InGaZnO₄ (amorphous, quench rate = 3 K/ps), In atom (with a share of the trapped electrons; neighbours O at 2.06, 2.21, 2.41 and 2.42 Å; nearest metal In at 2.85 Å; 2.13 Å from the defect) at an O vacancy holding one H (charge -1; as H on metal; the missing O was bonded to 2 In, 1 Ga and 1 Zn; nearest metals In at 1.3 Å, In at 2.1 Å, Ga at 2.3 Å, Zn at 2.7 Å and Ga at 3.4 Å) by DFT (r2SCAN) (remark: not checked against measurements; a learned potential made the glass; metals trap two of the electrons, and in HSE06 such forms are almost never as stable as charge +1; without the cell's charged background, about 0.2 eV higher per unit of positive charge; with the core hole its sign may differ) -> initial-state In 1s binding-energy shift (relative to its element's mean in the defect-free film) 0.31 eV, initial-state In 1s binding-energy shift (relative to the same atom without the defect) 0.36 eV